DFT (LDA) gives Y2Rh3Ge in R-3m a density of states within about 0.4 eV of the Fermi energy of 0.539 states/eV per atom.
DFT-r2SCAN gives Vac_Hf⁰ in cubic Hf-Cu-Zn compound HfCu4Zn in F-43m (24-atom supercell) a density of states within about 0.4 eV of the Fermi energy of 0.426 states/eV per atom.
HISS gives tetragonal Ag4TeO5 in I4/m a calculated E_gap of 1.4 eV.
DFT-r2SCAN predicts that Vac_As⁰ (site 3 of 4) in monoclinic Ga2AlPAs2 in C2 (48-atom supercell, referenced to the pure elements) has a defect formation enthalpy ΔH_f of 3.9 eV.
DFT (LDA) predicts that a (001) film of ZrTiSn (about 8 Å thick (on the ordered crystal's own axes), with Si for the outermost Sn) has a calculated E_gap of 0.0 eV.
DFT (LDA) predicts that wolframite InTaO4 in P2/c (remark: doubtful: it includes the strain energy of another functional's geometry) has an E_form of -2.7 eV/atom.
DFT-r2SCAN gives the (101) surface of Ba8Ca in I4/mmm (11.2 Å film) a calculated E_gap of 0.0 eV.
DFT-PBEsol predicts that tetragonal KCuFCl2 in I4/mcm has an E_form of -1.4 eV/atom.